DFT results

Formula	Space group	Functional	Electrons per atom (filled shells, Al 3p)	Band centre from the Fermi level (filled shells, Al 3p) [eV]
TiCrMnAl	#216	r2SCAN	2.7	-2.77